* InGaZnO₄ in the amorphous phase, Zn atom (bonded to 5 O; 3.78 Å from the defect) at an O vacancy (charge 0; the missing O was bonded to 3 In and 1 Ga; nearest metals Ga at 1.8 Å, In at 2.0 Å, In at 2.3 Å, In at 2.6 Å and Ga at 3.6 Å): LAK on r²SCAN geometries (remark: such values missed their lab check; a learned potential made the glass; it may ionize in a larger cell; the sign means little, as η is near 1) quadrupole coupling C_Q of ⁶⁷Zn -14.0 MHz